otherwise clean InN(10-10) surface, reaction Ga(CH3)2* → GaCH3* + CH3* (decomposition of an adsorbed fragment; the group's CH3 moves to a surface In atom that is three or more bonds from its site, and its Ga atom bonds to a surface N atom that is two bonds from its site) at two bonded surface atoms (In-H and N-Ga(CH3)2), in-plane supercell area 1.61 nm² | r2SCAN+rVV10 | ΔZPE‡: -0.04 eV | zero-point energy correction to the reaction energy: -0.01 eV